First-principles data

HSE06 hybrid DFT run on tetragonal zirconium dioxide, (101) facet, 8.8 Å thick finished: E_vac − E_CBM = 2.46 eV; vs experimental value: ZrO2 (phase not stated): electron affinity = 2.5 eV
r2SCAN meta-GGA run on cubic gallium nitride, (110) facet, 11.3 Å thick finished: E_vac − E_CBM = 4.21 eV; vs experimental value: GaN (P63mc): electron affinity = 4.1 eV
GGA-PBEsol run on wurtzite SnC [P63mc], (11-20) surface, 3.5 Å film, hydrogen-capped finished: E_vac − E_CBM = 1.65 eV
GGA-PBE run on BiSbSeTe₂, neutral Sb_Bi defect in a sheet, supercell size: 35 atoms finished: E_vac − E_CBM = 4.51 eV
HSE06@PBE run on tetragonal ordered Cs₀.₅K₀.₅F [P4/mmm, No. 123], (110) facet, 5.8 Å thick finished: E_vac − E_CBM = 0.71 eV
HSE06+D3(BJ) run on rhombohedral arsenic selenide [R3̄m, No. 166], atomically thin sheet, 1L finished: E_vac − E_CBM = 4.42 eV
GGA-PBE run on ordered HfSe₁.₂₅S₀.₇₅, atomically thin sheet finished: E_vac − E_CBM = 5.07 eV
GGA-PBEsol run on SnGe [F-43m], (110) surface, 4.3 Å film, hydrogen-capped finished: E_vac − E_CBM = 3.38 eV
GGA-PBEsol run on rhombohedral Na₂NbO₆Ta [R3̄, No. 148], (112̄0) facet, 11.0 Å thick finished: E_vac − E_CBM = 3.73 eV
GGA-PBEsol run on KBiS2, (11-20) film, about 10 Å thick, with Na for the outermost K finished: E_vac − E_CBM = 3.73 eV
RPBE run on Hf₂S₂SeTe, atomically thin sheet finished: E_vac − E_CBM = 5.02 eV
GGA-PBEsol run on GaAlNP [P3m1], (11-20) surface, 3.5 Å film finished: E_vac − E_CBM = 3.22 eV
GGA-PBEsol run on trigonal AlAsGaN [P3m1, No. 156], (112̄0) facet, 3.6 Å thick finished: E_vac − E_CBM = 3.20 eV
PBE+D3(BJ) run on orthorhombic CdO₆Sn₅ [Pmm2, No. 25], atomically thin sheet, 2-layer slab (remark: doubtful) finished: E_vac − E_CBM = 3.35 eV
DFT-LDA run on Ge5Si [Imm2], (100) surface, 8.1 Å film, hydrogen-capped finished: E_vac − E_CBM = 2.95 eV
GGA-PBE run on chromium silicon telluride, atomically thin sheet finished: E_vac − E_CBM = 4.43 eV
rev-vdW-DF2 run on wurtzite silicon carbide, (101̄0) facet, 8.0 Å slab, dangling bonds saturated with H finished: E_vac − E_CBM = 2.05 eV
GGA-PBE run on orthorhombic As₂SnTe₂Ti [Imm2, No. 44], (100) facet, 3.6 Å thick finished: E_vac − E_CBM = 4.28 eV
GGA-PBEsol run on orthorhombic HfO₄Sn [Cmmm, No. 65], (100) facet, 10.2 Å thick finished: E_vac − E_CBM = 6.19 eV
GGA-PBEsol run on Cu2InAlO4 [R-3m], (11-20) surface, 4.6 Å film finished: E_vac − E_CBM = 4.18 eV
GGA-PBE run on ordered Hf₀.₄Zr₀.₆S₂, atomically thin sheet finished: E_vac − E_CBM = 5.24 eV
HSE06 hybrid DFT run on anti-Ruddlesden–Popper As₂Ca₄O, (100) facet, 9.0 Å thick finished: E_vac − E_CBM = 2.10 eV
GGA-PBE run on gamma-lithium aluminum oxide, (001) facet, 6.3 Å thick finished: E_vac − E_CBM = 2.50 eV
vdW-DF2 run on Ga2SeS [P-3m1], sheet, 1 layer (remark: doubtful) finished: E_vac − E_CBM = 4.08 eV